First-principles data

formula  space group  functional  mean atomic volume [Å³ per atom]
SbAl3N2P2  P3m1  PET-OMat-S (machine-learned potential)  16.0